Calculated properties

[LDA] BAl4PSb4 (No. 8): electronic DOS in a window of about ±0.4 eV centered on the Fermi energy = 0.044 states/eV per atom
[HSE06] Mo3WC2 (No. 3), neutral Mo self-interstitial (Mo_{i}), 24-site supercell: electronic DOS in a window of about ±0.4 eV centered on the Fermi energy = 0.407 states/eV per atom
[optB88-vdW] SnPd5P (No. 123), In-for-Sn substitution (In_{Sn}), 1 of 4 replaced: electronic DOS in a window of about ±0.4 eV centered on the Fermi energy = 0.360 states/eV per atom
[OFR2] BiInAu (No. 12): electronic DOS in a window of about ±0.4 eV centered on the Fermi energy = 0.373 states/eV per atom